DFT results

DFT (LDA) gives brookite TiO2 with 5 Ge for Ti in 8 formula units (one quasi-random cell, stress-free) (remark: the same calculation in r2SCAN+rVV10 missed its lab check; these methods wrongly put other TiO2 phases below rutile; the brookite cell's phonons weren't tested) a relative energy (rutile = 0) of 68.6 meV per formula unit.

r2SCAN-D4//ωB97X-D3(BJ) predicts that the gas-phase dissociative ionization e⁻ + Hguan → (CH3)2NC(NH)NCH(CH3)2⁺ (rearranged) + iPr + 2 e⁻ (parent molecule: N,N'-diisopropyl-N'',N''-dimethylguanidine) has a minimum energy thermochemically required for the reaction at 0 K of 8.50 eV.

r2SCAN+rVV10 gives monoclinic ZrO₂ (P21/c) alloyed with Ca and Nb at 3.12% and 6.25% of the metal sites, respectively (fully relaxed Zr₂₉Nb₂CaO₆₄ supercell, one special quasi-random structure) (remark: not checked against measurements) a shortest pseudocubic lattice parameter of 5.122 Å, an intermediate edge length of the pseudocubic cell of 5.231 Å and a long-axis lattice parameter of the pseudocubic cell of 5.282 Å.

ωB97X-D3(BJ) predicts that gaseous MoO2ClI⁺ (doublet, cation of: chloroiododioxomolybdenum) has a zero-point vibrational energy (ZPVE) of 0.234 eV, an ω_min (harmonic) of 38 cm-1 and a largest harmonic wavenumber of 1126 cm-1.

r2SCAN-D4//ωB97X-D3(BJ) gives gaseous FeBr2(CO) (name: dibromo(carbonyl)iron) (remark: not checked against measurements) a vertical ionization potential of 8.99 eV, an adiabatic ionization energy (AIE) of 8.84 eV, an EA_adiab of 2.93 eV and a VDE of the anion of 3.15 eV.

optB88-vdW//r2SCAN+rVV10 gives bis(tert-butylimido)bis(dimethylamido)molybdenum adsorbed on a full inhibitor layer of 3-hexyne (bound by hexyne → C6H9* + ½ H2; 3.4 per nm²), less one molecule per cell, on clean W(110) (1.48 nm² supercell) (remark: not checked against measurements) an adsorption energy for molecular (undissociated) adsorption, negative if favourable of -1.16 eV.

TASK on r2SCAN geometries predicts that silicon-doped R3m InGaZnO₄ with a dopant concentration of 3.1×10²¹ cm⁻³ (25% of the zinc sites) (host crystal with unmixed Ga and Zn layers at its undoped r2SCAN lattice constants, regularly spaced neutral dopants, without spin-orbit effects) (remark: the same calculation in HSE06 missed its lab check) has an electron optical effective mass of 0.857 m_e and a ħω_p of 3.14 eV.

transition-state theory on r2SCAN+rVV10 (no better than guessing on published processes) predicts that the initial uptake of HfCl4 after the inhibitor trimethoxy(propyl)silane (100 Pa; a layer with a one-molecule gap in each cell wherever it stays) on clean Cu(111) surface versus an a-Ta₂O₅ surface with 4.7 OH groups per nm² (partial pressure of the precursor: 10 Pa) (remark: this method missed its lab check on sticking probabilities; first steps on ideal surfaces, not a film's selectivity; one patch of a glass that a learned potential made; the limits are for a further step that takes 1 s or no time; the slab has a lower form; this approach missed its lab check on selectivity; uptake on Ta2O5 may be too high) has a lower limit of the common logarithm of the Cu(111)-to-Ta₂O₅ uptake-rate ratio at 150 °C of -3.0, a lower limit of the common logarithm of the Cu(111)-to-Ta₂O₅ uptake-rate ratio at 250 °C of -5.5, an orders of magnitude by which uptake on Cu(111) is faster than on Ta₂O₅ at 150 °C, upper limit of 0.0 and an orders of magnitude by which uptake on Cu(111) is faster than on Ta₂O₅ at 250 °C, upper limit of 0.0.

r2SCAN+rVV10 gives La,Si-codoped m-Hf₀.₅Zr₀.₅O₂ (P21/c), 12.5% La and 6.25% Si per cation site, compensating V_O on 3.12% of O sites (fully relaxed Hf₁₃Zr₁₃La₄Si₂O₆₂ supercell, one special quasi-random structure) an effective coordination number of La of 6.5, a mean bond length around La of 2.390 Å, an effective coordination number of Hf of 6.4, a mean bond length around Hf of 2.114 Å, an effective coordination number of Zr of 6.3 and a mean bond length around Zr of 2.138 Å.

ωB97M-V/SMD//B3LYP-D4 gives the Si–N bond-breaking reaction between HF₂⁻ and SiF₂-NH in the Si3N4 model ring SiF₂NH(SiH₂NH)₂ under aqueous conditions (extra explicit waters: 3, etchant: 1 M, mechanism: associative) (remark: this method missed its lab check) a product-complex free energy at 25 °C, referenced to the free reactants of -77.1 kJ/mol.

LAK on r2SCAN geometries predicts that an In atom (bonded to 6 O at 2.11 to 2.35 Å) (the highest in coupling of 3 such) in In-Ga-Zn oxide (amorphous, 5:1:3 metal atomic ratio) (non-defective cell, melt-quench realization 1) (remark: such values missed their lab check, which had only other elements; a learned potential made the glass) has a ¹¹⁵In NQCC (C_Q) of 217 MHz.

PBEsol ΔSCF on r2SCAN+rVV10 geometries gives a C atom (in C7H7O; bonded to 3 C) of reacted benzaldehyde (turned into C7H7O (with H from the slab, on Si)) on Si0.5Ge0.5(100)-(2×1), with one H on each dimer atom (coverage 0.82 per nm²) (remark: not checked against measurements; one random arrangement of the alloy; other products may be lower) a core-level C 1s binding-energy shift (relative to C bonded to 3 C in gaseous benzaldehyde) of -1.42 eV.

LAK on r2SCAN geometries predicts that an O atom (neighbours Ga at 1.84 Å (which has 3 O), Ga at 1.84 Å (4 O), Zn at 1.98 Å (4 O); 2.98 Å from the defect) at an O vacancy (charge +1; the missing O was bonded to 1 Ga and 2 Zn; nearest metals Ga at 1.7 Å, Zn at 2.0 Å, Zn at 2.1 Å, Zn at 2.9 Å and Zn at 3.8 Å) in amorphous Ga-Zn oxide (Ga:Zn = 1:1) (remark: not checked against measurements; a learned potential made the glass; this form is never the stable one in HSE06) has an A_iso(¹⁷O) of -55.4 MHz, a ¹⁷O HFC tensor principal value of least magnitude of -44.1 MHz, an intermediate-magnitude principal value of the ¹⁷O hyperfine tensor of -44.4 MHz and a ¹⁷O HFC tensor principal value of greatest magnitude of -77.5 MHz.

HSE06-D3(BJ)//r2SCAN+rVV10 with a ωB97M-V cluster correction predicts that the etch step (*Si)2(*SiCl)Si• + NF3(g) → (*Si)2(*SiCl)SiF + NF2(g) (the dangling bond taking F from NF3) on dimerized Si(100)-(2×1) with one terminal Si-Cl bond per dimer atom (1.18 nm² surface cell) (remark: r2SCAN+rVV10 missed its lab check on barriers; semilocal DFT tends to lower or remove radicals' barriers) has an activation energy Ea with respect to the adsorbed reactant state of 0.35 eV, a TS energy relative to isolated reactants of 0.23 eV, a reverse barrier from the adsorbed products of 3.59 eV and an effective barrier (largest energy rise from an earlier to a later state along the pathway, including desorption) of 0.35 eV.

DFT-PBEsol predicts that Mo self-diffusion in bulk bcc Mo (remark: the same calculation in r2SCAN missed its lab check) has a migration barrier of the Mo vacancy of 1.24 eV and a migration barrier of the Mo self-interstitial of 0.05 eV.

HSE06 on r2SCAN geometries gives an O atom (neighbours Ga at 1.87 Å (which has 4 O), Ga at 1.88 Å (4 O), Zn at 2.03 Å (4 O); 2.4 Å from the defect) at interstitial H (charge 0; as H on metal; nearest metals Zn at 1.8 Å, Ga at 2.2 Å, In at 2.5 Å, Ga at 3.2 Å and Ga at 3.4 Å) in amorphous In-Ga-Zn oxide (In:Ga:Zn = 2:3:1) (remark: a learned potential made the glass; the structure isn't a minimum in HSE06; this form is never the stable one in HSE06) a s-projected atomic spin population (PAW sphere) of 0.003 electrons and a p-orbital spin population in the atom's PAW sphere of 0.042 electrons.

r2SCAN on r2SCAN+rVV10 geometries gives an interstitial O at the 180° domain wall on (010) in polar orthorhombic (Pca21) Hf0.5Zr0.5O2 (same tetragonal pattern in both domains, no polar-layer offset, cation species alternating by plane along [001], defect charge -2, site (0, 0, 0.5) of the nonpolar parent cell, wall area per defect 53 Å², wall moving by the shift-inside path (O stays within its cation tetrahedron)) (remark: not checked against measurements) a pristine-wall migration barrier for the same area of wall of 0.158 eV.

r2SCAN+rVV10 predicts that the short-circuited Mo(110)/Pca2_1-Hf₀.₅Zr₀.₅O₂(001)/Mo(110) heterostructure (8-cation-layer monodomain film, cation-ordered, biaxially strained by +1%, sharp interfaces, bcc Mo electrodes strained to the film lattice, P referenced to cubic fluorite) (remark: the same calculation in HSE06 missed its lab check) has an n-type SBH (polarization away from the interface) of 1.57 eV, a Schottky barrier for electrons ΦBn (P toward the contact) of 1.19 eV, a p-type Schottky barrier with polarisation pointing away from the interface of 3.03 eV and a p-type SBH (polarization into the interface) of 3.42 eV.

transition-state theory on rev-vdW-DF2//r2SCAN+rVV10 predicts that the reaction Si(nBu)(OH)3 → Si(nBu)(OH)2* + OH* (Si(nBu)(OH)3 = butyltrihydroxysilane) on clean Ru(0001) (surface cell area 1.01 nm², p = 10 Pa) (remark: this method missed its lab check on sticking probabilities) has a log10(k/s⁻¹) from the adsorbed state at 250 °C of 9.2.

a collision-limit estimate on ωB97M-V//PBE0-D3(BJ) gives the gas-phase reaction Be(OtBu)2 → Be(OtBu) + OtBu (remark: not checked against measurements) a log10(k∞,max/s⁻¹) at 200 °C of -39.2, a log10(k∞,max/s⁻¹) at 300 °C of -29.1 and a log10(k∞,max/s⁻¹) at 400 °C of -21.9.

DFT-r2SCAN predicts that cobalt-doped HfO₂ in the polar Pca2_1 phase, Co on 6.25% of cation sites with compensating V_O on 3.12% of O sites (fully relaxed Hf₃₀Co₂O₆₂ supercell, one special quasi-random structure) (remark: not checked against measurements) has an a-axis length of 5.231 Å, a cell length b of 5.025 Å and a cell length c of 5.080 Å.

DFT-r2SCAN gives an O atom (bonded to 1 In and 4 Zn; 2.82 Å from the defect) at an O vacancy holding one H (charge -1; as H on metal; the missing O was bonded to 2 In and 2 Zn; nearest metals Zn at 1.8 Å, In at 2.0 Å, In at 2.3 Å, Zn at 2.4 Å and Zn at 3.3 Å) in In-Zn-O in the amorphous phase (In:Zn at. ratio 1:3) (remark: such values missed their lab check; a learned potential made the glass; it may ionize in a larger cell; metals trap two of the electrons, and in HSE06 such forms are almost never as stable as charge +1) a nuclear quadrupole coupling constant C_Q of ¹⁷O of 1.74 MHz and a η (EFG) of 0.85.

r2SCAN+rVV10 predicts that the perovskite compound CaTiO₃ (Pm phase under (001) epitaxial strain of -1%) (remark: not checked against measurements) has an elastic strain energy relative to the stress-free state of 12.2 meV per formula unit and an average in-plane stress (tensile positive) of -3.7 GPa.

r2SCAN+rVV10 predicts that the reaction Si-CH3 + CH3OH → Si-OCH3 + CH4 of one molecule with one Si-CH3 bond in hydrogenated amorphous silicon carbonitride (SiCN:H) with 39% H (modelled as Si36N22C28H54) (at one 1.87 Å bond picked as typical, with the attacked Si bonded to 1 H and 3 C, and the leaving C to 3 H and 1 Si at angles of 105°, 113° and 114° to the bond, in the product) (remark: the glass is a bond-switching model) has a q_Bader(attacked Si) of 2.87 e and a q_Bader(O of the molecule) of -1.40 e.